Computed values

compound	system	functional	remark	net Bader charge of the adsorbate [e]	ΔΦ_ads [eV]	highest harmonic vibrational frequency of the adsorbate [cm⁻¹]
atomic H on Al–Ir-terminated IrAl(110) in the presence of 5.9 adsorbed Al(CH3) per nm²	1.02 nm² surface supercell	rev-vdW-DF2	-	-0.26	-0.12	1931
CH adsorbed on Si-terminated TaSi2(10-12) with 15.7 × 10¹⁴ atoms/cm² of predeposited Si	1.53 nm² surface supercell	rev-vdW-DF2	the surface itself rearranges; the layer rearranges into a higher form than its reference, and a lower one may exist; an adsorbed state may be short-lived; the layer has a lower arrangement that the search missed; the layer is metastable	-1.92	-0.11	2971